Crystal	Case	Method	Remark	Result
hexagonal La<sub>2</sub>O<sub>3</sub>(0001) hydroxylated to 10.0 OH groups/nm²	surface O atom (bonded to 3 La, and to Si of the adsorbate; 0.1 Å below the adsorbate-free surface's top heavy atom) beside reacted SiH2I2 (split into H2ISi (on O) and I (on La)), surface concentration Γ = 0.83 nm⁻²	r²SCAN ΔSCF on r²SCAN+rVV10 geometries	its lab check passed, but had no case like this; one of several forms of this termination; the surface is metastable, as it has a lower form; the substrate's O line converged slowly; other products may be lower; a little less sure, as it converged slowly	ΔE<sub>B</sub>(O 1s) relative to the substrate line 1.84 eV; final-state contribution to the O 1s core-level shift relative to the substrate peak 0.91 eV
a-HfO<sub>2</sub>/ML-WS<sub>2</sub>	O atom (bonded to 3 Hf at 1.97 to 2.20 Å; 2.1 Å from the defect's centre; 3.3 Å into the amorphous HfO2 from the interface) at an O vacancy (charge 0; 4.2 Å into the amorphous HfO2 from the interface) in a stack	HSE06 ΔSCF on HSE06+D3(BJ) geometries	atoms' shifts narrowly missed their lab check; one small model of the interface	defect-induced shift in the O 1s binding energy of the same atom 0.38 eV
monoclinic HfO2(001) on amorphous SiO2	O atom (bonded to 2 Si at 1.58 to 1.70 Å with an angle of 133°; 3.1 Å from the defect's centre; 2.8 Å into the amorphous SiO2 from the interface) at an O vacancy with added 2 F (charge -2; 0.2 Å into the amorphous SiO2 from the interface) in a stack	r²SCAN ΔSCF on HSE06 geometries	atoms' shifts narrowly missed their lab check; one small model of the interface; atoms move off their sites	defect-induced shift in the O 1s binding energy of the same atom -2.71 eV
bare TiO<sub>2</sub> anatase (101) surface	O atom (bonded to H and C; donating an H bond to O) of intact adsorbed acetic acid, surface concentration Γ = 0.86 nm⁻²	r²SCAN ΔSCF on r²SCAN+rVV10 geometries	not checked against measurements	XPS chemical shift of O 1s vs. O bonded to H and C in the free AcOH molecule -1.15 eV; O 1s initial-state CLS relative to the O bonded to H and C in the free AcOH molecule 0.68 eV; final-state term of the O 1s core-level binding energy shift relative to the free AcOH molecule, O bonded to H and C -1.83 eV
a-Al<sub>2</sub>O<sub>3</sub>/a-InGaZn<sub>4</sub>O<sub>7</sub> stack	O atom (bonded to 2 Al at 1.77 to 1.88 Å and 1 Ga at 1.85 Å; 4.7 Å from the defect's centre; 0.5 Å into the amorphous Al2O3 from the interface) at an O vacancy (charge 0; 1.4 Å into the amorphous InGaZn4O7 from the interface) in a stack	r²SCAN ΔSCF on HSE06 geometries	atoms' shifts narrowly missed their lab check; one small model of the interface	O 1s chemical shift from the average binding energy in the bulk-like region of the amorphous Al<sub>2</sub>O<sub>3</sub> in the absence of the defect 0.67 eV
hydroxylated β-Ga2O3(010), with 5.8 terminal OH and 5.8 bridging OH per nm²	O atom (bonded to H and C; donating an H bond to O) of intact adsorbed HCOOH, coverage 0.73 per nm²	r²SCAN ΔSCF on r²SCAN+rVV10 geometries	not checked against measurements; partly dissociated, with a bond stretched by over 18%; at best metastable, as a reacted form is lower	XPS chemical shift of O 1s vs. O bonded to H and C in the free HCOOH molecule -2.47 eV; O 1s initial-state CLS relative to the O bonded to H and C in the free HCOOH molecule -0.57 eV; final-state term of the O 1s core-level binding energy shift relative to the free HCOOH molecule, O bonded to H and C -1.90 eV
amorphous mixed oxide of indium, gallium and zinc in the atomic proportions 2:1:3	O atom (of those within 4 Å) whose 1s level changes most at an O vacancy holding one H (charge -1; with two electrons trapped on metals)	r²SCAN ΔSCF	not checked against measurements; a learned potential made the glass; without the cell's charged background, about 0.2 eV higher per unit of positive charge; most sites may ionize in a larger cell; some sites aren't minima in HSE06; some sites include a lasting rearrangement of the glass; most sites are probably less stable than at charge +1	average O 1s chemical shift from the mean oxygen binding energy in the defect-free film (25 sites) -0.33 eV; XPS binding-energy shift of O 1s from the oxygen average in the defect-free film (lowest value among 25 sites) -1.12 eV; highest of 25 site-resolved oxygen 1s binding-energy shifts, with the oxygen mean in the defect-free film taken as zero 0.36 eV; O 1s XPS binding-energy shift from the element's average in the defect-free film (mean over the 3 sites with a bonding environment of 1 In, 1 Ga and 2 Zn) 0.20 eV; average O 1s BE shift for the 5 sites with 1 In and 2 Zn nearest neighbors (vs. the O mean in the defect-free film) -0.68 eV
amorphous oxide of In and Ga in the atomic ratio 3:1	O atom (neighbours Ga at 1.82 Å (which has 4 O), Ga at 1.84 Å (5 O), In at 2.14 Å (6 O)), melt-quench model no. 7, without defects	r²SCAN ΔSCF	not checked against measurements; a learned potential made the glass	O 1s core-level binding energy shift relative to the O average in the defect-free film 0.02 eV
monoclinic HfO<sub>2</sub>	Ti-on-Hf substitution adjacent to a Ca-on-Hf substitution, charge -2, atom: O with 1 Ti at 1.78 Å, 1 Hf at 2.13 Å and 1 Ca at 2.28 Å, 1.8 Å from the defect	r²SCAN ΔSCF	such values missed their lab check	O 1s core-level shift relative to the same site in the perfect crystal -0.52 eV; O 1s core-level binding energy shift relative to the average over O sites in the perfect crystal -0.76 eV; initial-state component of the oxygen 1s XPS chemical shift, referenced to the same crystallographic site in the defect-free host -0.19 eV; final-state contribution to the O 1s core-level shift relative to the same site in the perfect crystal -0.33 eV
amorphous oxide of In and Zn in the atomic ratio 2:1	O atom (neighbours In at 2.04 Å (which has 5 O), In at 2.15 Å (4 O), In at 2.18 Å (5 O); 3.32 Å from the defect) at an O vacancy holding one H (charge -1; as H on metal; the missing O was bonded to 3 In and 1 Zn; nearest metals In at 1.9 Å, In at 2.1 Å, In at 2.6 Å, Zn at 2.7 Å and In at 2.9 Å)	LAK ΔSCF on r²SCAN geometries	not checked against measurements; a learned potential made the glass; it may ionize in a larger cell; metals trap two of the electrons, and in HSE06 such forms are almost never as stable as charge +1; without the cell's charged background, about 0.2 eV higher per unit of positive charge	O 1s core-level binding energy shift relative to the O average in the defect-free film -0.55 eV
a-HfO<sub>2</sub>/a-In<sub>3</sub>GaZn<sub>2</sub>O<sub>8</sub> stack	O atom (bonded to 3 Hf at 2.06 to 2.18 Å; 2.5 Å from the defect's centre; 0.8 Å into the amorphous HfO2 from the interface) at N on O's site with added H (charge 0; 0.9 Å into the amorphous In3GaZn2O8 from the interface) in a stack	r²SCAN ΔSCF on HSE06 geometries	atoms' shifts narrowly missed their lab check; one small model of the interface	defect-induced shift in the O 1s binding energy of the same atom -0.03 eV
HfO<sub>2</sub>/SiO<sub>2</sub>/Si(110)	O atom (bonded to 4 Hf at 2.11 to 2.35 Å; 2.1 Å from the defect's centre; 1.6 Å into the amorphous HfO2 from the SiO2/HfO2 interface nearest the channel's upper face) at an O vacancy (charge 0; 3.5 Å into the amorphous HfO2 from the SiO2/HfO2 interface nearest the channel's upper face) in a stack	HSE06 ΔSCF	atoms' shifts narrowly missed their lab check; one small model of the interface	defect-induced shift in the O 1s binding energy of the same atom 0.07 eV
amorphous In-Ga-Zn oxide (In:Ga:Zn = 1:2:1)	O atom (neighbours Ga at 1.83 Å (which has 5 O), Ga at 1.89 Å (5 O), Zn at 1.98 Å (4 O); 2.36 Å from the defect) at an O vacancy with one H 2.3 Å away (charge -1; as H on metal; the missing O was bonded to 1 In, 2 Ga and 1 Zn; the metals nearest to the vacant site are Ga at 1.6 Å, In at 1.7 Å, Ga at 2.5 Å, Zn at 2.6 Å and In at 3.7 Å)	LAK ΔSCF on r²SCAN geometries	not checked against measurements; a learned potential made the glass; metals trap two of the electrons, and in HSE06 such forms are almost never as stable as charge +1; without the cell's charged background, about 0.2 eV higher per unit of positive charge	O 1s core-level binding energy shift relative to the O average in the defect-free film -0.44 eV
tetragonal SnO	missing O atom adjacent to a K-on-Sn substitution, charge +1, atom: O with 3 Sn at 2.13 to 2.18 Å and 1 K at 2.62 Å, 2.6 Å from the defect	r²SCAN ΔSCF	such values missed their lab check	O 1s BE shift vs. pristine crystal -0.12 eV; initial-state component of the oxygen 1s XPS chemical shift, referenced to the defect-free host -0.27 eV; final-state relaxation contribution to the O 1s BE shift from the perfect-lattice value 0.15 eV
bare GaN(10-10)	O atom (bonded to C) of intact adsorbed CoCp(CO)2, coverage 1.01 per nm²	HSE06 ΔSCF on r²SCAN+rVV10 geometries	not checked against measurements	core-level O 1s binding-energy shift (relative to O bonded to C in gaseous CoCp(CO)2) -0.76 eV
a-Al<sub>2</sub>O<sub>3</sub>/a-InGaZnO<sub>4</sub> stack	O atom (bonded to 1 Zn at 1.93 Å, 2 Ga at 1.99 to 2.10 Å and 1 In at 2.14 Å; 2.4 Å from the defect's centre; 3.9 Å into the amorphous InGaZnO4 from the interface) at an O vacancy (charge 0; 3.9 Å into the amorphous InGaZnO4 from the interface) in a stack	r²SCAN ΔSCF on HSE06 geometries	atoms' shifts narrowly missed their lab check; one small model of the interface; includes a wider rearrangement of the stack	defect-induced shift in the O 1s binding energy of the same atom -0.27 eV
HfO2/SiO2 on Si0.75Ge0.25(001) strained to Si	O atom (bonded to 2 Si at 1.66 to 1.67 Å with an angle of 164°; 2.7 Å from the defect's centre; 2.8 Å into the amorphous SiO2 from the Si0.75Ge0.25/SiO2 interface at the channel's lower face) at interstitial H (charge +1; 2.8 Å into the amorphous SiO2 from the SiO2/HfO2 interface nearest the channel's lower face) in a stack	PBEsol ΔSCF on HSE06 geometries	atoms' shifts narrowly missed their lab check; one small model of the interface; the alloy is an ordered stand-in	O 1s binding energy shift with respect to the average peak position within the amorphous SiO<sub>2</sub> on top of the channel without the defect 0.80 eV; initial-state part of the O 1s shift relative to the mean line inside the amorphous SiO<sub>2</sub> on the channel's upper face without the defect 1.12 eV; final-state (screening) part of the O 1s shift relative to the mean line inside the amorphous SiO<sub>2</sub> on the channel's upper face without the defect -0.32 eV
amorphous Al2O3 on amorphous In3GaZn2O8	O atom (bonded to 1 Zn at 1.98 Å and 3 In at 2.14 to 2.36 Å; 4.6 Å from the defect's centre; 2.5 Å into the amorphous In3GaZn2O8 from the interface) at an O vacancy (charge +2; 5.2 Å into the amorphous In3GaZn2O8 from the interface) in a stack	PBEsol ΔSCF on HSE06 geometries	atoms' shifts narrowly missed their lab check; one small model of the interface; includes a wider rearrangement of the stack	O 1s chemical shift from the average binding energy in the bulk-like region of the amorphous In<sub>3</sub>GaZn<sub>2</sub>O<sub>8</sub> in the absence of the defect 0.33 eV; O 1s ΔBE (initial-state part, ref. mean BE inside a-In<sub>3</sub>GaZn<sub>2</sub>O<sub>8</sub> without the defect) 0.48 eV; core-hole relaxation contribution to the O 1s chemical shift vs. the defect-free a-In<sub>3</sub>GaZn<sub>2</sub>O<sub>8</sub> interior average -0.15 eV
ZrO<sub>2</sub>/SiO<sub>2</sub>/Si(001)	O atom (bonded to 2 Si at 1.65 to 1.66 Å with an angle of 142°; 3.0 Å from the defect's centre; 0.1 Å into the Si from the Si/SiO2 interface at the channel's upper face) at interstitial H (charge 0; spin moment 1 μB; 1.3 Å into the amorphous SiO2 from the Si/SiO2 interface at the channel's upper face) in a stack	PBEsol ΔSCF on HSE06 geometries	atoms' shifts narrowly missed their lab check; one small model of the interface; the mean of any spin-split line	defect-induced shift in the O 1s binding energy of the same atom -0.02 eV
bare wurtzite ZnO(10-10) surface	O atom (in C2H3O2; bonded to C, and to Zn of the surface; one of 2 alike) of reacted acetic acid (split into C2H3O2 (on Zn) and H (on O)), surface concentration Γ = 0.75 nm⁻²	HSE06 ΔSCF on r²SCAN+rVV10 geometries	not checked against measurements; other products may be lower	O 1s BE shift (reference: O attached to C in AcOH vapor) -1.24 eV
amorphous InGaZnO4	O atom (neighbours Ga at 1.85 Å (which has 4 O), Zn at 2.01 Å (2 O), In at 2.11 Å (5 O); 3.26 Å from the defect) at an O vacancy with one H 2.2 Å away (charge -1; as H on metal; the missing O was bonded to 1 Ga and 2 Zn; the metals nearest to the vacant site are Zn at 1.6 Å, Ga at 1.7 Å, Zn at 1.7 Å, Zn at 2.7 Å and Zn at 3.3 Å)	HSE06 ΔSCF on r²SCAN geometries	not checked against measurements; a learned potential made the glass; it may ionize in a larger cell; metals trap two of the electrons, and in HSE06 such forms are almost never as stable as charge +1; without the cell's charged background, about 0.2 eV higher per unit of positive charge	O 1s core-level binding energy shift relative to the O average in the defect-free film -0.09 eV
amorphous In-Ga oxide (In:Ga = 2:1)	O atom (neighbours Ga at 1.88 Å (which has 4 O), In at 2.06 Å (4 O), In at 2.08 Å (5 O); 2.71 Å from the defect) at an O vacancy holding one H (charge +1; as H on metal; the missing O was bonded to 4 In; nearest metals In at 2.2 Å, In at 2.2 Å, In at 2.5 Å, In at 2.6 Å and Ga at 3.6 Å)	r²SCAN ΔSCF	not checked against measurements; a learned potential made the glass; without the cell's charged background, about 0.2 eV higher per unit of positive charge	O 1s core-level binding energy shift relative to the O average in the defect-free film 0.25 eV
amorphous oxide of Ga and Zn in the atomic ratio 1:1	O atom (neighbours Ga at 1.86 Å (which has 4 O), Ga at 1.94 Å (4 O), Zn at 2.10 Å (4 O), Zn at 2.25 Å (5 O); 2.4 Å from the defect) at an O vacancy holding one H (charge +1; as H on metal; the missing O was bonded to 1 Ga and 2 Zn; nearest metals Zn at 2.0 Å, Ga at 2.1 Å, Zn at 2.3 Å, Ga at 2.9 Å and Ga at 3.2 Å)	LAK ΔSCF on r²SCAN geometries	not checked against measurements; a learned potential made the glass; without the cell's charged background, about 0.2 eV higher per unit of positive charge	O 1s core-level binding energy shift relative to the O average in the defect-free film 0.20 eV
Al2O3 on cation-terminated In0.5Ga0.5As(001)	O atom (bonded to 3 Al at 1.70 to 1.93 Å; 5.0 Å from the defect's centre; 5.2 Å into the amorphous Al2O3 from the interface) at an O vacancy (charge 0; 0.8 Å into the amorphous Al2O3 from the interface) in a stack	r²SCAN ΔSCF on HSE06 geometries	atoms' shifts narrowly missed their lab check; one small model of the interface; the alloy is an ordered stand-in; atoms move off their sites	O 1s chemical shift from the average binding energy in the bulk-like region of the amorphous Al<sub>2</sub>O<sub>3</sub> in the absence of the defect -0.26 eV
amorphous In-Ga-Zn oxide (In:Ga:Zn = 1:4:1)	O atom (neighbours Ga at 1.89 Å (which has 4 O), Ga at 1.96 Å (4 O), Ga at 1.98 Å (4 O), Zn at 2.19 Å (4 O); 3.83 Å from the defect) at an O vacancy (charge +2; the missing O was bonded to 3 Ga; nearest metals Ga at 2.4 Å, Ga at 2.8 Å, Ga at 2.9 Å, Ga at 3.2 Å and Ga at 3.3 Å)	HSE06 ΔSCF on r²SCAN geometries	not checked against measurements; a learned potential made the glass; includes a lasting rearrangement of the glass; without the cell's charged background, about 0.2 eV higher per unit of positive charge	O 1s core-level binding energy shift relative to the O average in the defect-free film 1.30 eV
SiO<sub>2</sub>/Si(111) (model 2)	O atom (bonded to 2 Si at 1.60 to 1.62 Å with an angle of 159°; 3.9 Å from the defect's centre; 1.9 Å into the amorphous SiO2 from the interface) at a Si dangling bond (backed by three Si, a centre of the Pb family) (charge -1; 0.6 Å into the Si from the interface) in a stack	PBEsol ΔSCF on HSE06 geometries	atoms' shifts narrowly missed their lab check; one small model of the interface	O 1s chemical shift from the average binding energy in the bulk-like region of the amorphous SiO<sub>2</sub> in the absence of the defect -0.90 eV; O 1s ΔBE (initial-state part, ref. mean BE inside a-SiO<sub>2</sub> without the defect) -0.37 eV; core-hole relaxation contribution to the O 1s chemical shift vs. the defect-free a-SiO<sub>2</sub> interior average -0.53 eV
monoclinic HfO<sub>2</sub>(010) sandwiched between Pt(111) electrodes	O atom (bonded to 1 Si at 1.68 Å and 2 Hf at 2.06 to 2.17 Å; bonded to the added Si; 3.9 Å into the monoclinic HfO2(010) from the electrode's outer plane) at Si on Hf's site (3.2 Å into the monoclinic HfO2(010) from the electrode's outer plane) in a stack	r²SCAN ΔSCF	atoms' shifts narrowly missed their lab check; one small model of the interface; atoms move off their sites	defect-induced shift in the O 1s binding energy of the same atom 1.02 eV
amorphous oxide of Ga and Zn in the atomic ratio 5:1	O atom (neighbours Ga at 1.82 Å (which has 4 O), Zn at 1.91 Å (4 O), Ga at 1.92 Å (5 O)), melt-quench model no. 4, without defects	LAK ΔSCF on r²SCAN geometries	not checked against measurements; a learned potential made the glass	O 1s core-level binding energy shift relative to the O average in the defect-free film -0.46 eV
a-Al<sub>2</sub>O<sub>3</sub>/bixbyite In<sub>2</sub>O<sub>3</sub>(001)	O atom (bonded to 1 Hf at 2.07 Å and 3 In at 2.15 to 2.41 Å; bonded to the added Hf; 2.4 Å into the bixbyite In2O3 from the interface) at Hf on In's site with added H (charge +2; 3.6 Å into the bixbyite In2O3 from the interface) in a stack	PBEsol ΔSCF on HSE06 geometries	atoms' shifts narrowly missed their lab check; one small model of the interface	core-level O 1s binding-energy shift (relative to the mean line inside the bixbyite In2O3 without the defect) 0.83 eV; initial-state part of the O 1s shift (relative to the mean line inside the bixbyite In2O3 without the defect) 0.70 eV; final-state (screening) part of the O 1s shift (relative to the mean line inside the bixbyite In2O3 without the defect) 0.13 eV
Si<sub>0.5</sub>Ge<sub>0.5</sub>(001) channel strained to Si with HfO<sub>2</sub>/SiO<sub>2</sub> as gate dielectric	O atom (bonded to 2 Si at 1.62 to 1.69 Å with an angle of 141°; 3.4 Å from the defect's centre; 1.0 Å into the amorphous SiO2 from the Si0.5Ge0.5/SiO2 interface at the channel's upper face) at a Si dangling bond (backed by two Si and one Ge) (charge -1; 0.2 Å into the Si0.5Ge0.5 from the Si0.5Ge0.5/SiO2 interface at the channel's upper face) in a stack	HSE06 ΔSCF	atoms' shifts narrowly missed their lab check; one small model of the interface; the alloy is an ordered stand-in	O 1s binding energy shift with respect to the average peak position within the amorphous SiO<sub>2</sub> on top of the channel without the defect -1.24 eV
clean Ru(0001)	O atom (bonded to C and Si, and to Ru of the surface; one of 2 alike) of intact adsorbed (3-aminopropyl)triethoxysilane, surface concentration Γ = 0.63 nm⁻²	RPBE ΔSCF on r²SCAN+rVV10 geometries	not checked against measurements	core-level O 1s binding-energy shift (relative to O bonded to C and Si in gaseous APTES, after adding the adsorbate-free surface's work function) 0.46 eV
a-HfO<sub>2</sub>/a-InGa<sub>3</sub>Zn<sub>2</sub>O<sub>8</sub> stack	O atom (bonded to 1 Zn at 2.02 Å, 1 Ga at 2.13 Å and 2 In at 2.14 to 2.25 Å; 5.0 Å from the defect's centre; 2.4 Å into the amorphous InGa3Zn2O8 from the interface) at an O vacancy (charge 0; 2.0 Å into the amorphous HfO2 from the interface) in a stack	HSE06 ΔSCF	atoms' shifts narrowly missed their lab check; one small model of the interface; this charge may be bound only by the small cell	O 1s chemical shift from the average binding energy in the bulk-like region of the amorphous InGa<sub>3</sub>Zn<sub>2</sub>O<sub>8</sub> in the absence of the defect -0.88 eV